Computed values

r2SCAN+D3(BJ)-ATM run on 1T-TiTe2 (P-3m1, trigonal), nanosheet, 1-layer slab finished: density of states within about 0.2 eV of the Fermi level = 0.385 states/eV per atom
PBE run on PbSnTe3 (R3m, rhombohedral) finished: density of states within about 0.2 eV of the Fermi level = 0.494 states/eV per atom, elastic constant C11 = 49.78 GPa, elastic constant C12 = 26.72 GPa, elastic constant C13 = 22.71 GPa, elastic constant C33 = 25.24 GPa, elastic constant C44 = -1.21 GPa
PBEsol run on PtCu3 (Pm-3m), (111) surface, 4.3 Å film (remark: doubtful) finished: density of states within about 0.2 eV of the Fermi level = 0.470 states/eV per atom
revPBE run on B2 ScAg (Pm-3m, cubic), (110) face, 12.0 Å thick finished: density of states within about 0.2 eV of the Fermi level = 0.980 states/eV per atom
LDA run on Ti2Ni2GeSi (Pmn21, orthorhombic), (100) face, 5.5 Å thick finished: density of states within about 0.2 eV of the Fermi level = 1.240 states/eV per atom
r²SCAN run on Te (Pm-3m, cubic), (001) face, 12.8 Å thick finished: density of states within about 0.2 eV of the Fermi level = 0.521 states/eV per atom
r²SCAN run on PtNiGeSi (P21/m, monoclinic), (010) face, 5.4 Å thick finished: density of states within about 0.2 eV of the Fermi level = 0.528 states/eV per atom
PBEsol run on Nb (Im-3m, cubic), (001) face, 16.5 Å thick finished: density of states within about 0.2 eV of the Fermi level = 1.253 states/eV per atom